Computed values

gaseous CuF, name: copper monofluoride by binary-encounter-Bethe (BEB) theory on G0W0 levels//ωB97X-D3(BJ) (remark: not checked against measurements) → electron-impact ionization rate constant (Maxwellian EEDF, Te = 2 eV) 1e-16 m³/s, electron-impact ionization rate constant (Maxwellian EEDF, Te = 3 eV) 9e-16 m³/s, electron-impact ionization rate constant (Maxwellian EEDF, Te = 5 eV) 6e-15 m³/s, electron-impact ionization rate constant (Maxwellian EEDF, Te = 10 eV) 3.1e-14 m³/s
gaseous BH2(iPr), name: isopropylborane by binary-encounter-Bethe (BEB) theory on G0W0 levels//ωB97X-D3(BJ) (remark: not checked against measurements) → electron-impact ionization rate constant (Maxwellian EEDF, Te = 2 eV) 1.7e-16 m³/s, electron-impact ionization rate constant (Maxwellian EEDF, Te = 3 eV) 1.8e-15 m³/s, electron-impact ionization rate constant (Maxwellian EEDF, Te = 5 eV) 1.4e-14 m³/s, electron-impact ionization rate constant (Maxwellian EEDF, Te = 10 eV) 7.8e-14 m³/s
gaseous Mo(CO)4(PF3), name: tetracarbonyl(trifluorophosphine)molybdenum by binary-encounter-Bethe (BEB) theory on G0W0 levels//ωB97X-D3(BJ) (remark: not checked against measurements) → electron-impact ionization rate constant (Maxwellian EEDF, Te = 2 eV) 8.3e-16 m³/s, electron-impact ionization rate constant (Maxwellian EEDF, Te = 3 eV) 5.1e-15 m³/s, electron-impact ionization rate constant (Maxwellian EEDF, Te = 5 eV) 2.9e-14 m³/s, electron-impact ionization rate constant (Maxwellian EEDF, Te = 10 eV) 1.5e-13 m³/s
gaseous RhCp(PF3), name: (cyclopentadienyl)(trifluorophosphine)rhodium by binary-encounter-Bethe (BEB) theory on G0W0 levels//ωB97X-D3(BJ) (remark: not checked against measurements; a ground state's spin is unsure) → electron-impact ionization rate constant (Maxwellian EEDF, Te = 2 eV) 1.4e-15 m³/s, electron-impact ionization rate constant (Maxwellian EEDF, Te = 3 eV) 8e-15 m³/s, electron-impact ionization rate constant (Maxwellian EEDF, Te = 5 eV) 4e-14 m³/s, electron-impact ionization rate constant (Maxwellian EEDF, Te = 10 eV) 1.8e-13 m³/s
gaseous Ru(cod)(CO)3, name: tricarbonyl(1,5-cyclooctadiene)ruthenium by binary-encounter-Bethe (BEB) theory on G0W0 levels//ωB97X-D3(BJ) (remark: not checked against measurements) → electron-impact ionization rate constant (Maxwellian EEDF, Te = 2 eV) 1.4e-15 m³/s, electron-impact ionization rate constant (Maxwellian EEDF, Te = 3 eV) 9.3e-15 m³/s, electron-impact ionization rate constant (Maxwellian EEDF, Te = 5 eV) 5.3e-14 m³/s, electron-impact ionization rate constant (Maxwellian EEDF, Te = 10 eV) 2.6e-13 m³/s
gaseous Zr(OtBu)3, name: tris(tert-butoxo)zirconium by binary-encounter-Bethe (BEB) theory on G0W0 levels//ωB97X-D3(BJ) (remark: not checked against measurements) → electron-impact ionization rate constant (Maxwellian EEDF, Te = 2 eV) 2e-15 m³/s, electron-impact ionization rate constant (Maxwellian EEDF, Te = 3 eV) 1.1e-14 m³/s, electron-impact ionization rate constant (Maxwellian EEDF, Te = 5 eV) 6.5e-14 m³/s, electron-impact ionization rate constant (Maxwellian EEDF, Te = 10 eV) 3.2e-13 m³/s
gaseous InMe2(PH3), name: dimethyl(phosphine)indium by binary-encounter-Bethe (BEB) theory on G0W0 levels//ωB97X-D3(BJ) (remark: not checked against measurements) → electron-impact ionization rate constant (Maxwellian EEDF, Te = 2 eV) 1.5e-15 m³/s, electron-impact ionization rate constant (Maxwellian EEDF, Te = 3 eV) 7.3e-15 m³/s, electron-impact ionization rate constant (Maxwellian EEDF, Te = 5 eV) 3.4e-14 m³/s, electron-impact ionization rate constant (Maxwellian EEDF, Te = 10 eV) 1.4e-13 m³/s
gaseous GeH2FCl, name: chlorofluorogermane by binary-encounter-Bethe (BEB) theory on G0W0 levels//ωB97X-D3(BJ) (remark: not checked against measurements) → electron-impact ionization rate constant (Maxwellian EEDF, Te = 2 eV) 9e-17 m³/s, electron-impact ionization rate constant (Maxwellian EEDF, Te = 3 eV) 1e-15 m³/s, electron-impact ionization rate constant (Maxwellian EEDF, Te = 5 eV) 8.3e-15 m³/s, electron-impact ionization rate constant (Maxwellian EEDF, Te = 10 eV) 5e-14 m³/s
gaseous NbF5(PMe3), name: pentafluoro(trimethylphosphine)niobium by binary-encounter-Bethe (BEB) theory on G0W0 levels//ωB97X-D3(BJ) (remark: not checked against measurements) → electron-impact ionization rate constant (Maxwellian EEDF, Te = 2 eV) 1.9e-16 m³/s, electron-impact ionization rate constant (Maxwellian EEDF, Te = 3 eV) 2.1e-15 m³/s, electron-impact ionization rate constant (Maxwellian EEDF, Te = 5 eV) 1.8e-14 m³/s, electron-impact ionization rate constant (Maxwellian EEDF, Te = 10 eV) 1.2e-13 m³/s
gaseous TeCl(NHtBu), name: (tert-butylamido)chlorotellurium by binary-encounter-Bethe (BEB) theory on Hartree-Fock orbitals with an ωB97M-V threshold (remark: not checked against measurements) → electron-impact ionization rate constant (Maxwellian EEDF, Te = 2 eV) 7.6e-16 m³/s, electron-impact ionization rate constant (Maxwellian EEDF, Te = 3 eV) 5.1e-15 m³/s, electron-impact ionization rate constant (Maxwellian EEDF, Te = 5 eV) 3e-14 m³/s, electron-impact ionization rate constant (Maxwellian EEDF, Te = 10 eV) 1.5e-13 m³/s
gaseous SiCl3(OSiH3), name: trichloro(siloxy)silane by binary-encounter-Bethe (BEB) theory on Hartree-Fock orbitals with an ωB97M-V threshold (remark: not checked against measurements) → electron-impact ionization rate constant (Maxwellian EEDF, Te = 2 eV) 1.9e-16 m³/s
gaseous BCl2(dmae), name: dichloro(2-dimethylaminoethoxy)borane by binary-encounter-Bethe (BEB) theory on G0W0 levels//ωB97X-D3(BJ) (remark: not checked against measurements) → electron-impact ionization rate constant (Maxwellian EEDF, Te = 2 eV) 4.6e-16 m³/s, electron-impact ionization rate constant (Maxwellian EEDF, Te = 3 eV) 4.1e-15 m³/s, electron-impact ionization rate constant (Maxwellian EEDF, Te = 5 eV) 2.9e-14 m³/s, electron-impact ionization rate constant (Maxwellian EEDF, Te = 10 eV) 1.6e-13 m³/s
gaseous YCl2(NiPr2), name: dichloro(diisopropylamido)yttrium by binary-encounter-Bethe (BEB) theory on G0W0 levels//ωB97X-D3(BJ) (remark: not checked against measurements) → electron-impact ionization rate constant (Maxwellian EEDF, Te = 2 eV) 8.7e-16 m³/s, electron-impact ionization rate constant (Maxwellian EEDF, Te = 3 eV) 6.9e-15 m³/s, electron-impact ionization rate constant (Maxwellian EEDF, Te = 5 eV) 4.4e-14 m³/s, electron-impact ionization rate constant (Maxwellian EEDF, Te = 10 eV) 2.2e-13 m³/s
gaseous Co(SiCl3)(CO), name: carbonyl(trichlorosilyl)cobalt by binary-encounter-Bethe (BEB) theory on G0W0 levels//ωB97X-D3(BJ) (remark: not checked against measurements) → electron-impact ionization rate constant (Maxwellian EEDF, Te = 2 eV) 6e-16 m³/s, electron-impact ionization rate constant (Maxwellian EEDF, Te = 3 eV) 4.8e-15 m³/s, electron-impact ionization rate constant (Maxwellian EEDF, Te = 5 eV) 3e-14 m³/s, electron-impact ionization rate constant (Maxwellian EEDF, Te = 10 eV) 1.5e-13 m³/s
gaseous Ni(CO)3(PF3), name: tricarbonyl(trifluorophosphine)nickel by binary-encounter-Bethe (BEB) theory on Hartree-Fock orbitals with an ωB97M-V threshold (remark: not checked against measurements; its ionization threshold is unsure) → electron-impact ionization rate constant (Maxwellian EEDF, Te = 2 eV) 1.6e-16 m³/s, electron-impact ionization rate constant (Maxwellian EEDF, Te = 3 eV) 1.3e-15 m³/s, electron-impact ionization rate constant (Maxwellian EEDF, Te = 5 eV) 9.4e-15 m³/s
gaseous Zr(MeCp)2, name: bis(methylcyclopentadienyl)zirconium by binary-encounter-Bethe (BEB) theory on G0W0 levels//ωB97X-D3(BJ) (remark: not checked against measurements) → electron-impact ionization rate constant (Maxwellian EEDF, Te = 2 eV) 5.3e-15 m³/s, electron-impact ionization rate constant (Maxwellian EEDF, Te = 3 eV) 2.1e-14 m³/s, electron-impact ionization rate constant (Maxwellian EEDF, Te = 5 eV) 8.5e-14 m³/s, electron-impact ionization rate constant (Maxwellian EEDF, Te = 10 eV) 3.3e-13 m³/s
gaseous YMe3, name: trimethylyttrium by binary-encounter-Bethe (BEB) theory on G0W0 levels//ωB97X-D3(BJ) (remark: not checked against measurements) → electron-impact ionization rate constant (Maxwellian EEDF, Te = 2 eV) 8.9e-16 m³/s, electron-impact ionization rate constant (Maxwellian EEDF, Te = 3 eV) 5.8e-15 m³/s, electron-impact ionization rate constant (Maxwellian EEDF, Te = 5 eV) 3.1e-14 m³/s, electron-impact ionization rate constant (Maxwellian EEDF, Te = 10 eV) 1.4e-13 m³/s
gaseous MoCl, name: molybdenum monochloride by binary-encounter-Bethe (BEB) theory on G0W0 levels//ωB97X-D3(BJ) (remark: not checked against measurements) → electron-impact ionization rate constant (Maxwellian EEDF, Te = 2 eV) 8e-16 m³/s, electron-impact ionization rate constant (Maxwellian EEDF, Te = 3 eV) 4.9e-15 m³/s, electron-impact ionization rate constant (Maxwellian EEDF, Te = 5 eV) 2.4e-14 m³/s, electron-impact ionization rate constant (Maxwellian EEDF, Te = 10 eV) 9.8e-14 m³/s
gaseous ZrH2, name: zirconium dihydride by binary-encounter-Bethe (BEB) theory on G0W0 levels//ωB97X-D3(BJ) (remark: not checked against measurements) → electron-impact ionization rate constant (Maxwellian EEDF, Te = 2 eV) 1.1e-15 m³/s, electron-impact ionization rate constant (Maxwellian EEDF, Te = 3 eV) 5.7e-15 m³/s, electron-impact ionization rate constant (Maxwellian EEDF, Te = 5 eV) 2.4e-14 m³/s, electron-impact ionization rate constant (Maxwellian EEDF, Te = 10 eV) 8.3e-14 m³/s
gaseous SiMe(NH2), name: amido(methyl)silicon by binary-encounter-Bethe (BEB) theory on G0W0 levels//ωB97X-D3(BJ) (remark: not checked against measurements) → electron-impact ionization rate constant (Maxwellian EEDF, Te = 2 eV) 5.4e-16 m³/s, electron-impact ionization rate constant (Maxwellian EEDF, Te = 3 eV) 3.4e-15 m³/s, electron-impact ionization rate constant (Maxwellian EEDF, Te = 5 eV) 1.8e-14 m³/s, electron-impact ionization rate constant (Maxwellian EEDF, Te = 10 eV) 8e-14 m³/s
gaseous MgF(OH), name: fluoro(hydroxo)magnesium by binary-encounter-Bethe (BEB) theory on G0W0 levels//ωB97X-D3(BJ) (remark: not checked against measurements) → electron-impact ionization rate constant (Maxwellian EEDF, Te = 2 eV) 8.6e-17 m³/s, electron-impact ionization rate constant (Maxwellian EEDF, Te = 3 eV) 8.6e-16 m³/s, electron-impact ionization rate constant (Maxwellian EEDF, Te = 5 eV) 6.3e-15 m³/s, electron-impact ionization rate constant (Maxwellian EEDF, Te = 10 eV) 3.6e-14 m³/s
gaseous AlMe2(OAc), name: (acetato)dimethylaluminium by binary-encounter-Bethe (BEB) theory on G0W0 levels//ωB97X-D3(BJ) (remark: not checked against measurements) → electron-impact ionization rate constant (Maxwellian EEDF, Te = 2 eV) 2.8e-16 m³/s, electron-impact ionization rate constant (Maxwellian EEDF, Te = 3 eV) 2.6e-15 m³/s, electron-impact ionization rate constant (Maxwellian EEDF, Te = 5 eV) 1.9e-14 m³/s, electron-impact ionization rate constant (Maxwellian EEDF, Te = 10 eV) 1.1e-13 m³/s
gaseous NiS, name: nickel monosulfide by binary-encounter-Bethe (BEB) theory on Hartree-Fock orbitals with an ωB97M-V threshold (remark: not checked against measurements) → electron-impact ionization rate constant (Maxwellian EEDF, Te = 2 eV) 4.7e-16 m³/s, electron-impact ionization rate constant (Maxwellian EEDF, Te = 3 eV) 2.9e-15 m³/s, electron-impact ionization rate constant (Maxwellian EEDF, Te = 5 eV) 1.5e-14 m³/s
gaseous GaMe2(O2CH), name: (formato)dimethylgallium by binary-encounter-Bethe (BEB) theory on G0W0 levels//ωB97X-D3(BJ) (remark: not checked against measurements) → electron-impact ionization rate constant (Maxwellian EEDF, Te = 2 eV) 2.2e-16 m³/s, electron-impact ionization rate constant (Maxwellian EEDF, Te = 3 eV) 2.1e-15 m³/s, electron-impact ionization rate constant (Maxwellian EEDF, Te = 5 eV) 1.6e-14 m³/s, electron-impact ionization rate constant (Maxwellian EEDF, Te = 10 eV) 8.9e-14 m³/s